hydroxylated wurtzite ZnO(0001), with 5.6 bridging OH per nm², surface Zn atom (bonded to 3 O, and to N of the adsorbate; 1.1 Å below the adsorbate-free surface's top heavy atom) beside the adsorbed product of the step O-Sn(NMe2)3* + H2O → O-Sn(NMe2)2(OH)* + HNMe2 (earlier: Sn(NMe2)4 binds at O-H and loses NMe2 as HNMe2), coverage 0.92 per nm² by r²SCAN ΔSCF on r²SCAN+rVV10 geometries (remark: its lab check passed, but had no case like this; the slab has an unscreened polarization field; the product may have lower forms) -> final-state relaxation term in BE(Zn 2p3/2) − BE(substrate Zn 2p3/2) 0.02 eV